At the HSE06 hybrid DFT level, La2Cu4As3 (space group I-4m2) shows a density of states within about 0.4 eV of the Fermi level of 0.334 states/eV per atom.

At the DFT (PBEsol) level, the monoclinic Mn3 Pd7(100) surface (space group C2/m, no. 12) (13.6 Å thick film) (remark: not the ground state) shows a mean distance to the nearest neighbour of 2.633 Å, a distance between the film's outermost nuclei of 12.04 Å and a shortest distance between two atoms of 2.580 Å.

At the r2SCAN+D3(BJ) level, a free-standing 2D crystal of monoclinic S5 Se5 Sn3 Zr2 (space group Cm, no. 8) (1 ML) shows a mean distance to the nearest neighbour of 2.598 Å, a height between the outermost atoms of 3.360 Å, a lattice constant a of 3.738 Å and a lattice constant b of 32.58 Å.

At the r2SCAN meta-GGA level, tetragonal Cr2 Mn3 V1 (space group P4/mmm, no. 123) (remark: doubtful: a missing or small moment may come from starting with too little spin, or none) shows a density of states within about 0.4 eV of the Fermi level of 1.194 states/eV per atom.

At the evGW@r2SCAN level, triclinic Al1 As1 Ga1 Sb1 (space group P1, no. 1) shows a calculated widest gap near the Fermi level of 1.043 eV and a calculated gap between filled and empty levels of 1.043 eV.

According to vdW-DF3-opt2, Ta4AlC3 (space group P63/mmc) has a density of states within about 0.4 eV of the Fermi level of 0.311 states/eV per atom.

At the HSE06 hybrid DFT level, a Te atom occupying a Ge lattice site in thortveitite-type Sc₂Ge₂O₇ (space group C2/m, no. 12) (1 of 6 replaced) shows a substitution energy of 4.25 eV.

At the HSE06 hybrid DFT level, orthorhombic Pb4 S5 Sr1 (space group Immm, no. 71) shows a volume of 26.8 Å³ per atom.

At the HISS level, the hexagonal Al2 C1 In1(101̄0) surface (space group P6₃/mmc, no. 194) (13.5 Å thick film) (remark: doubtful: it includes the strain energy of another functional's geometry) shows a surface energy of 1.42 J/m².

At the DFT (PBEsol) level, the neutral Ge vacancy in tetragonal Ge2 Ru2 Sc1 (space group I4/mmm, no. 139) (25-atom supercell, referenced to the pure elements) (remark: doubtful: the cell, or its vacuum, may be too small for this result) shows a formation energy of 2.45 eV.

At the HSE06 hybrid DFT level, monoclinic Br1 Cl1 Cs1 Hg1 I1 (space group P2₁/m, no. 11) shows a volume of 46.7 Å³ per atom.

At the DFT (PBEsol) level, a C atom occupying a P lattice site (next to 2 Pd and 2 Si) in orthorhombic P3 Pd1 Si2 (space group Imm2, no. 44) (1 of 15 replaced) (remark: doubtful: the average over energy may be far from the value at the Fermi level itself, and can even change the other way) shows a density of states within about 0.4 eV of the Fermi level of 0.214 states/eV per atom.

At the PBEsol+DMFT level, tetragonal Hg1 N1 V6 Zn1 (space group I4/mmm, no. 139) shows a calculated band gap of 0.00 eV.

According to HSE06 hybrid DFT, the (001) surface of Ir5Rh4 (space group Immm) (17.1 Å film) (remark: doubtful: it includes the strain energy of another functional's geometry) has a surface energy of 3.22 J/m².

At the DFT (PBEsol) level, the cubic In2 Ir1(110) surface (space group Fm3̄m, no. 225) (6.7 Å thick film) shows a work function of 4.45 eV.

According to DFT (PBEsol), the monoclinic Rh1 Ru5(010) surface (space group Cm, no. 8) (5.4 Å thick film) has a density of states within about 0.2 eV of the Fermi level of 1.506 states/eV per atom.